Simulation summary

Compound, Space group, System, Functional, Remark, Result
CsHgNO3Cl2, P63/mmc, +1% (10-10) biaxial strain, DFT-PBEsol, -, mean electron effective mass 1.01 electron masses
CaPb2Hf3O9, Cmmm, -, PET-OMat-S (machine-learned potential), -, volume 14.1 Å³ per atom
Cd2Hg3ZnS6, Cm, -, DFT-PBEsol, -, formation energy -0.45 eV per atom
SiSb4Te7, P-3m1, -2.4% biaxial strain in the (0001) plane, HSE12s, -, calculated smallest direct gap 0.422 eV
NiAuCuIn, P4222, -, DFT (LDA), -, density of states within about 0.4 eV of the Fermi level 0.426 states/eV per atom
Ta3NbRu3Co, Amm2, strained +4.5% in shear between [100] and [001], DFT (r2SCAN), "doubtful: the average over energy may be far from the value at the Fermi level itself, and can even change the other way", density of states within about 0.2 eV of the Fermi level 0.797 states/eV per atom
Mg2Au2Ga, Immm, -, mBEEF, -, density of states within about 0.2 eV of the Fermi level 0.268 states/eV per atom
K2TaNbO6, Cm, +1% uniaxial strain along [001], hybrid DFT (HSE06), doubtful, hole mass (harmonic mean over directions) 1.602 m_e
Ti2Nb2CrN5, R-3m, R-3m order with 14% unlike pairs, hybrid DFT (HSE06), -, largest spin moment on one atom 2.428 μB
cooperite (platinum(II) sulfide), -, -0.75% (001) biaxial strain, rSCAN, -, "hole mass (harmonic mean over directions) 0.422 m_e; energy relative to the unstrained cell 1.224 meV/atom; mean in-plane stress, positive in tension -1.306 GPa"
Fe2Pt3Pd7, C2/m, -, EAM (force field), -, lowest optical phonon at the zone centre (negative if imaginary) 73.76 cm⁻¹
ScAg5As, P4/mmm, +1% (001) biaxial strain, hybrid DFT (HSE06), -, calculated band gap 0.00 eV
BaNiO3 (barium nickelate), P63mc, "+2.25% biaxial strain parallel to (0001), zero out-of-plane strain", DFT-PBEsol, -, "mean in-plane stress, positive in tension 4.325 GPa"
Hf5Ti3W6, Pm, -, PET-OMat-S (machine-learned potential), -, volume 18.0 Å³ per atom
TaWCo6, I4mm, -, DFT-PBEsol, -, reflectance at 589 nm 65.55 %; refractive index at 589 nm 4.746; extinction coefficient at 589 nm 4.700; refractive index at 193 nm 1.041; extinction coefficient at 193 nm 2.456
Rb2SrCdSb2, P-4m2, -, MS2, -, volume 38.8 Å³ per atom